Calculations on an ordered monolayer of the carboxylic acid C11H5F17O2 (R-COOH → RCOO* + ½ H2, R = 1H,1H,2H,2H-perfluorodecyl) on bare TiN(100) with r2SCAN+rVV10 on rev-vdW-DF2 geometries (remark: not checked against measurements; a small difference, which magnifies errors) yield a ΔE per added molecule (2.80 → 3.20 molecules/nm², ΔE < 0 favorable) of -3.7 eV and a ΔE per added molecule (3.20 → 3.74 molecules/nm², ΔE < 0 favorable) of -3.6 eV. With RPBE//r2SCAN+rVV10, we obtain for an inhibitor layer of trimethoxy(propyl)silane (bound by Si(nPr)(OMe)3 → SiC5H13O2* + CH2O* + ½ H2) on clean (110) surface of molybdenum (A = 1.54 nm² per cell) (remark: r2SCAN+rVV10 missed its lab check on layers' densities and losses; its electronic state is in doubt; the first product reacted further) a reaction energy per additional molecule on increasing the coverage from 2 to 2.6 nm⁻² of 4.53 eV.